Q: What does harmonic transition-state theory on optB88-vdW//rev-vdW-DF2 give for the reaction Ta(N(CH3)2)(NH3)* → Ta(N(CH3)2)(NH2)* + H* on N-terminated ε-TaN(10-11) (remark: the same calculation in rev-vdW-DF2 missed its lab check on barriers)?
A: The log10 of the forward rate constant in s⁻¹ (200 °C) is 5.7, the log10 of the forward rate constant in s⁻¹ (300 °C) is 6.8, the log10 of the forward rate constant in s⁻¹ (400 °C) is 7.6 and the log10 of the backward rate constant in s⁻¹ (300 °C, per site at unit coverages) is -6.1.

Q: What does GGA-PBEsol give for tetragonal (P42/nmc) Hf0.5Zr0.5O2 with uncompensated vacancies on 3.12% of the O sites (clamped to the polar phase's (001) plane at 0% biaxial strain, in its own lowest orientation, one quasi-random Hf16Zr16O62 cell) (remark: not checked against measurements)?
A: The shortest edge of the pseudocubic cell is 5.036 Å, the middle edge of the pseudocubic cell is 5.045 Å and the longest edge of the pseudocubic cell is 5.238 Å.

Q: What does CCSD(T)//ωB97X-D3(BJ) give for gaseous TiFCl (name: chlorofluorotitanium) (remark: not checked against measurements; a ground state's spin is unsure)?
A: The adiabatic electron affinity is 1.23 eV and the anion vertical detachment energy is 1.29 eV.

Task: estimate the scalar-relativistic PBE0 result for an isolated neutral Na–Kr atom pair (pair energy minus the sum of the isolated-atom energies, lowest state found) (remark: not checked against measurements).
Answer: interaction energy (1.1 Å apart) 53.49 eV, interaction energy (1.2 Å apart) 38.51 eV, interaction energy (1.3 Å apart) 27.82 eV, interaction energy (1.4 Å apart) 19.96 eV, interaction energy (1.5 Å apart) 14.19 eV and interaction energy (1.6 Å apart) 10.02 eV

Q: What does optB88-vdW//r2SCAN+rVV10 give for the reaction HfCl4 → HfCl3* + Cl* at a full inhibitor layer of pyridine (bound by pyridine → C5H4N* + ½ H2; 4.6 per nm²) on clean molybdenum (110) surface (simulation cell cross-section 1.54 nm²) (remark: not checked against measurements; other bonds change too)?
A: The reaction energy (from the separated reactants to the adsorbed products) is -0.15 eV.

Task: estimate the r2SCAN+rVV10 result for the reaction Si-O + NH3 → Si-NH2 + H-O of one molecule with one Si-O bond in Si4O5N2 (amorphous) (local geometry of one site picked for low-energy transition and final states: 1.67 Å bond from the attacked Si (3 O and 1 N ligands) to the leaving O (bound to 2 Si, 91° apart)) (remark: a learned potential made the glass; the molecule is no longer intact at the start).
Answer: computed gap of the cell at Γ (with the molecule beside it, before it reacts) 3.75 eV

Q: What does HSE06 on r2SCAN geometries give for an O atom (bonded to 4 Zn at 1.93 to 2.05 Å) in In-Ga-Zn oxide (amorphous, 1:3:2 metal atomic ratio) (defect-free, melt-quenched sample 2) (remark: such values missed their lab check; a learned potential made the glass)?
A: The quadrupole coupling C_Q of ¹⁷O is -2.08 MHz.

Task: estimate the ωB97M-V/C-PCM//B3LYP-D4 result for the aqueous cleavage of the Si-Si bond of Si(SiH3)2(OH)-SiH3 (a cluster model of silicon) by HF2⁻ (4 further explicit waters, etchant at 1 mol/L, associative path) (remark: this method missed its lab check; the change with temperature is unreliable).
Answer: log10 of the Eyring rate per bond in s⁻¹ (80 °C, 1 mol/L of etchant) 0.8

Task: estimate the optB88-vdW//rev-vdW-DF2 result for TiI3 adsorbate on Al-terminated γ-TiAl (110) (remark: the same calculation in rev-vdW-DF2 missed its lab check).
Answer: adsorption energy (negative if bound) -3.04 eV and formation energy (against Ti(s), HI(g) and H2(g)) -5.66 eV

Q: What does TASK on r2SCAN geometries give for 4H-SiC (P63mc) with In on 2.08% of the C sites (1.0×10²¹ cm⁻³) (periodic array of neutral dopants, site beside 4 Si (hexagonal), at the undoped r2SCAN lattice, site symmetry 3m, no spin-orbit coupling) (remark: not checked against measurements; another form is close in energy, and other methods may prefer it)?
A: The shift on doping of the lowest level into which the conduction band edge splits (minority spin) is -0.198 eV, the spectral weight of the lowest level into which the conduction band edge splits (minority spin) is 23 %, the shift on doping of the second-lowest level into which the conduction band edge splits (minority spin) is 0.093 eV and the spectral weight of the second-lowest level into which the conduction band edge splits (minority spin) is 68 %.

Task: estimate the HSE06 on r2SCAN geometries result for an In atom (bonded to 5 O at 2.09 to 2.16 Å) in amorphous In-Zn-O with In:Zn = 1:1 (defect-free, melt-quenched sample 3) (remark: such values missed their lab check, which had only other elements; a learned potential made the glass).
Answer: quadrupole coupling C_Q of ¹¹⁵In 303 MHz

Task: estimate the rev-vdW-DF2 result for an adlayer of TaCp on Si-terminated TaSi2(10-12) (cell cross-section 1.53 nm^2) (remark: not checked against measurements; the surface itself rearranges; a forced packing, past saturation).
Answer: mean formation energy per adsorbate (4.6 per nm², against Ta(s), CH4(g) and H2(g)) 4.98 eV and mean formation energy per adsorbate (5.2 per nm², against Ta(s), CH4(g) and H2(g)) 5.71 eV